{"formula": "Cu₃Co", "sg": "P6̄m2, No. 187", "xc": "MACE-MPA-0 (machine-learned potential)", "formation energy per atom [eV/atom]": 0.08}
{"formula": "ScHf2TaO8", "sg": "I-4", "xc": "DFT-LDA", "remark": "doubtful: it includes the strain energy of another functional's geometry", "formation energy per atom [eV/atom]": -3.90}
{"formula": "WGeNi", "sg": "I4mm", "xc": "DFT (PBE)", "formation energy per atom [eV/atom]": 0.15}
{"formula": "Al3As2Sb", "sg": "P3m1", "xc": "DFT (PBE)", "formation energy per atom [eV/atom]": -0.37}
{"formula": "Ti₂ZrHfSe₈", "sg": "C222, No. 21", "xc": "r2SCAN meta-GGA", "formation energy per atom [eV/atom]": -1.24}
{"formula": "Al₂MgAs₂", "sg": "R3̄m, No. 166", "xc": "PBEsol+D3(BJ)", "formation energy per atom [eV/atom]": -0.30}
{"formula": "hexagonal dinickel silicide", "xc": "revTPSS", "remark": "doubtful: it includes the strain energy of another functional's geometry", "formation energy per atom [eV/atom]": -0.59, "measured": "Ni2Si (Pnma): formation enthalpy = -139 kJ/mol, or -0.481 eV/atom"}
{"formula": "Ga₄Zn", "sg": "Ccce, No. 68", "xc": "r2SCAN meta-GGA", "remark": "doubtful", "formation energy per atom [eV/atom]": 0.09}
{"formula": "Ag₃W₄", "sg": "Fmm2, No. 42", "xc": "PET-OMat-S (machine-learned potential)", "formation energy per atom [eV/atom]": 0.39}
{"formula": "SnZrBa₂O₆", "sg": "Fm3̄m, No. 225", "xc": "DFT-LDA", "formation energy per atom [eV/atom]": -3.18}
{"formula": "Ga₂In₃Sb₃As₂", "sg": "Imm2, No. 44", "xc": "DFT (PBEsol)", "remark": "doubtful: it includes the strain energy of another functional's geometry", "formation energy per atom [eV/atom]": -0.12}
{"formula": "Zn₄Hg₂Se₅Te", "sg": "P3m1, No. 156", "xc": "SCAN", "remark": "doubtful: it includes the strain energy of another functional's geometry", "formation energy per atom [eV/atom]": -0.50}